First-principles data

Task: estimate the PBEsol result for GdScSi (#139).
Answer: electronic DOS in a window of about ±0.2 eV centered on the Fermi energy 0.839 states/eV per atom, spin polarisation in the vicinity of the Fermi level 13.85 % and maximum spin magnetic moment on a single atom 7.274 μ_B

Q: What does BEEF-vdW give for a Heusler ZrNi2Ga(110) slab (slab thickness = 8.5 Å)?
A: The electronic DOS in a window of about ±0.2 eV centered on the Fermi energy is 0.670 states/eV per atom.

Q: What does r2SCAN give for a (10-10)-oriented film of Y3Pt2AuZn3 (roughly 13 Å in thickness, outermost Y sites occupied by La)?
A: The electronic DOS in a window of about ±0.2 eV centered on the Fermi energy is 0.679 states/eV per atom.

Task: estimate the HISS result for the (100) surface of RhCo2Pt (I-4m2) (5.5 Å film).
Answer: electronic DOS in a window of about ±0.2 eV centered on the Fermi energy 0.242 states/eV per atom and maximum spin magnetic moment on a single atom 2.492 μ_B

Q: What does optB88-vdW give for the (100) surface of BaAg2Bi2 (P4/nmm) (7.4 Å film)?
A: The electronic DOS in a window of about ±0.2 eV centered on the Fermi energy is 0.500 states/eV per atom.

Q: What does r2SCAN+SOC give for an ordered Hf0.5Zr0.5B2(11-20) slab (#191) (slab thickness = 6.3 Å)?
A: The electronic DOS in a window of about ±0.2 eV centered on the Fermi energy is 0.368 states/eV per atom.

Task: estimate the r2SCAN+SOC result for a Ta5Rh(010) slab (#65) (slab thickness = 6.8 Å).
Answer: electronic DOS in a window of about ±0.2 eV centered on the Fermi energy 1.008 states/eV per atom

Task: estimate the HISS result for a TiTaMo2(110) slab (#99) (slab thickness = 8.9 Å).
Answer: electronic DOS in a window of about ±0.2 eV centered on the Fermi energy 0.645 states/eV per atom

Q: What does HSE06 give for a TiSiSb(100) slab (#129) (slab thickness = 7.2 Å)?
A: The electronic DOS in a window of about ±0.2 eV centered on the Fermi energy is 0.493 states/eV per atom.

Task: estimate the LDA result for an AuNiSb(110) slab (#216) (slab thickness = 6.4 Å) (remark: doubtful).
Answer: electronic DOS in a window of about ±0.2 eV centered on the Fermi energy 0.591 states/eV per atom

Task: estimate the r2SCAN+rVV10 result for the (111) surface of MnIr3 (Pm-3m) (8.7 Å film).
Answer: electronic DOS in a window of about ±0.2 eV centered on the Fermi energy 1.183 states/eV per atom, spin polarisation in the vicinity of the Fermi level 25.87 % and maximum spin magnetic moment on a single atom 3.997 μ_B

Q: What does r2SCAN give for the (001) surface of V2Pd3 (Cmcm) (8.7 Å film)?
A: The electronic DOS in a window of about ±0.2 eV centered on the Fermi energy is 1.098 states/eV per atom.